DFT results

r2SCAN meta-GGA run on Y6Ir2O [P2_1/c, #14] finished: computed E_g = 0.00 eV
DD-RSH-CAM with spin-orbit coupling run on Y3ScO6 [Ia-3, #206] finished: computed E_g = 6.71 eV
DD-r2SCANH with spin-orbit coupling run on Ta2P4O15 [P2_1, #4] finished: computed E_g = 7.98 eV
GW (G0W0@HSE06) run on CdIn2SnAs4 [I-42m, #121], start: HSE06 finished: computed E_g = 0.60 eV
HSE06 hybrid DFT run on Ca3PbV12O32 [C2/m, #12] finished: computed E_g = 2.26 eV
HSE06 hybrid DFT run on BeCN2 [I-4m2, #119] finished: computed E_g = 5.02 eV
r2SCAN meta-GGA run on Cu2ZnSnTe3Se [P1, #1] finished: computed E_g = 0.09 eV
HSE06 hybrid DFT run on Sr4FeRh2O9 [P321, #150] finished: computed E_g = 1.69 eV
HSE06 hybrid DFT run on Be2Sn2SbP3 [C2, #5] finished: computed E_g = 0.98 eV
DD-r2SCANH with spin-orbit coupling run on AgInSnSe4 [I-4, #82] finished: computed E_g = 1.72 eV; vs experiment: AgInSnSe4 (tetragonal): band gap 0.94 eV
HSE06 hybrid DFT run on AgCuHgSnTe4 [I-4, #82] finished: computed E_g = 0.29 eV
HSE06 hybrid DFT run on Ag2CdGeTe2S2 [C2] finished: computed E_g = 1.04 eV
r2SCAN+U run on Cu8HgMn7O16 [P-1, #2] finished: computed E_g = 0.00 eV
HSE06 hybrid DFT run on BaPb(BO3)2 [R-3, #148] finished: computed E_g = 3.64 eV
HSE06 hybrid DFT run on Na5TlF8 [Immm, #71] finished: computed E_g = 5.53 eV
HSE06 hybrid DFT run on Ca2Al2Te2S3 [P-3m1, #164] finished: computed E_g = 3.11 eV